Compound & Symmetry & Case & Theory & Remark & m$_{e}$* [m₀] & experiment \\
\hline
Ag$_{6}$CrO$_{8}$Si & R3 & - & GGA-PBE & - & 0.81 & - \\
ZnGeN2 & R-3m & - & LDA & - & 0.46 & - \\
TaNbO5 & P21/m & -4.5% biaxial strain in the (001) plane, other dimensions held & GGA-PBE & - & 0.39 & - \\
cubic AsB & F-43m & - & r²SCAN & - & 0.29 & - \\
MoTe$_{4}$W & - & 2D form & GGA-PBEsol & doubtful & 0.50 & - \\
cubic O$_{2}$Sn & Pa-3 & - & GGA-PBE & - & 0.11 & O2Sn (P42/mnm): electron mass 0.3 m_e (density-of-states) \\
AsGa$_{2}$P & P3m1 & +4.5% shear, axes [11-20] and [1-100] & r²SCAN & doubtful & 0.17 & - \\
γ-Ca$_{2}$O$_{4}$Si & - & biaxial ε$_{∥}$ = -2%, (100) plane & GGA-PBEsol & - & 0.55 & - \\
Hf$_{2}$S$_{3}$Se$_{3}$Ti & P3m1 & - & rSCAN & - & 0.84 & - \\
Janus SSeSn & P3m1 & biaxial ε$_{∥}$ = -1%, (0001) plane & LDA & - & 0.29 & - \\
S$_{6}$TiZr$_{2}$ & C2/m & - & rev-vdW-DF2 & doubtful & 0.67 & - \\
Al6P3As2Sb & C2 & +3.6% shear strain between [010] and [001] & GGA-PBE & - & 0.28 & - \\